Calculated properties

Compound  Symmetry  Case  Theory  Remark  Result
ordered Cs2Cd0.5Hg0.5Te2  I222, #23  -  PBEsol+D3  -  CBM effective mass 0.23 m₀
AcScTeO6  P312  neutral Sc interstitial, 27-atom cell  DD-RSH-CAM  doubtful  computed widest gap in the density of states around EF 2.690 eV
W4Ni9  R-3m, #166  (10-11) face, slab thickness = 11.8 Å  DFT (r2SCAN)  -  computed VBM–CBM gap 0.0 eV
FeCo3  I4/mmm  neutral O interstitial, 32-atom cell, Co-rich  DFT (LDA)  doubtful: it includes the strain energy of another functional's geometry  defect formation energy -1.6 eV
AgNCO  R-3  Co substituting for Ag, 16.7% Co  BEEF-vdW  -  computed widest gap in the density of states around EF 0.884 eV; computed energy of the lowest unoccupied state relative to the highest occupied state 0.884 eV
ZnFePO5  P-1, #2  -  r2SCAN+rVV10  -  largest single-site spin moment (m_max) 3.935 μB
Pb7S5Se2  I4/mmm  -  r2SCAN+rVV10  -  computed widest gap in the density of states around EF 0.519 eV; computed energy of the lowest unoccupied state relative to the highest occupied state 0.519 eV
LaAgCu  -  thin film exposing the (110) face, around 8 Å in thickness, indices relative to the ordered structure's axes, outermost La exchanged for Y  DFT (PBEsol)  -  average nearest-neighbour interatomic distance 2.637 Å; vertical height h between the lowest and highest atoms 6.268 Å; first-neighbor distance from a substitutional site to the film's host atoms 2.775 Å
CaTaAs2  R-3m, #166  P incorporated on the As sublattice, 1 out of 14  HISS  -  DOS within ~0.4 eV of EF 0.331 states/eV per atom
Zr2BiO2  I4/mmm, #139  neutral Bi monovacancy, relative to the pure elements, supercell of 25 atoms  WC  doubtful: it includes the strain energy of another functional's geometry  defect formation energy 2.7 eV
VMoSb4  Cm  Re substituting for Mo, 1 in 6  DFT (r2SCAN)  -  DOS within ~0.4 eV of EF 0.502 states/eV per atom
ZrW2O8  C2/c  -  DFT (r2SCAN)  -  heat of formation -2.7 eV atom⁻¹
Ti2Nb3Ru5  -  thin film exposing the (100) face, film thickness ~13 Å, {211}-oriented with respect to the parent cubic axes  hybrid DFT (HSE06)  -  work function 4.1 eV
FeCoNi3  Cmcm, #63  -  MEAM (force field)  without LO-TO splitting  highest phonon wavenumber at q = 0 (without LO–TO splitting) 301 1/cm
ScSbO4  P21/c, #14  neutral O monovacancy (next to 2 Sb and 1 Sc), 24-atom host supercell  revPBE0  -  computed widest gap in the density of states around EF 3.354 eV; computed energy of the lowest unoccupied state relative to the highest occupied state 3.354 eV
Ni4Au2Sn7  -  (001) film, about 8 Å thick (on the ordered crystal's own axes), with Pb for the outermost Sn  OFR2  -  DOS within ~0.2 eV of EF 0.618 states/eV per atom